Calculated properties

CsRbPdSe2 (C2/m) | HSE06 | avg. distance from Rb to its 17 NNs: 3.983 Å | avg. distance from Cs to its 17 NNs: 3.985 Å